Calculated properties

Compound; Space group; System; Theory; Remark; E_form [eV per atom]
CdTlFBr2; P2_1/m, #11; -; r2SCAN-L; doubtful: it includes the strain energy of another functional's geometry; -1.47
RbBeF3; P212121; -; SevenNet-0 (machine-learned potential); -; -3.13
Ba2N2F; C2/c; -; GGA-PBEsol; -; -1.58
PdFeHf2Sb2; I-42d, #122; -; PET-OMat-S (machine-learned potential); -; -0.63
Ga4Mo3; Immm, #71; -; r²SCAN; -; 0.06
CuTiHf; P4/nmm, #129; -; r²SCAN; -; -0.13
SnZr2La; Cmcm, #63; -; PET-OMat-S (machine-learned potential); -; -0.46
sodium tetrachlorogallate (NaGaCl4); P2_12_12_1, #19; -; AM05; doubtful: it includes the strain energy of another functional's geometry; -1.41
Zn3S2Te; P3m1; -; revTPSS; -; -0.54
Sn3Ti2S4Se6; Cm, #8; -; PET-OMat-S+D3(BJ) (machine-learned potential); -; -0.71
ordered GaSe0.5S0.5; R3m, #160; two-dimensional crystal, 1 layer; LDA; -; -0.60
Co3RhPt2Al8; Cm; -; GGA-PBEsol; -; -0.71